DFT results

[r2SCAN ΔSCF on r2SCAN+rVV10 geometries] fluorinated (-111) face of monoclinic-phase HfO2 carrying 18.3 fluorine atoms per square nanometer, surface F atom (bonded to 2 Hf; 0.3 Å below the adsorbate-free surface's top heavy atom; one of 2 alike) beside intact adsorbed AlCl3, surface coverage 0.76 nm⁻² (remark: its lab check passed, but had no case like this; the surface is metastable, as it has a lower form; a bond of the surface opens): F 1s BE (vs. E_vac of the adsorbate-free surface, one-point calibration to experiment) = 692.33 eV
[PBEsol ΔSCF on r2SCAN+rVV10 geometries] Si(100)-(2×1), with one F on each dimer atom, F atom (bonded to Si of the surface; one of 2 alike) of reacted SF6 (split into F4S (with no bond to the surface) and 2 × F (on Si)), coverage 0.85 per nm² (remark: its lab check passed, but had no case like this; other products may be lower): F 1s BE (vs. E_vac of the adsorbate-free surface, one-point calibration to experiment) = 692.08 eV
[HSE06 ΔSCF on r2SCAN+rVV10 geometries] bare AlN(10-10), F atom (bonded to C; F-C 1.33 Å) of intact adsorbed octafluorocyclobutane, coverage 1.08 per nm² (remark: its lab check passed, but had no case like this; less sure, as electrons probably drifted into a level that the hole pulls down): F 1s BE (vs. E_vac of the adsorbate-free surface, one-point calibration to experiment) = 694.33 eV